DFT results

With GLLB-SC, we obtain for PbBi<sub>2</sub>O<sub>6</sub> (P-31m) (at p = 7.5 GPa) an electron effective mass of 0.40 m_0.
With vdW-DF-cx, we obtain for SbCl<sub>5</sub> (P6<sub>3</sub>/mmc) (at p = 1 GPa) an electron effective mass of 0.42 m_0.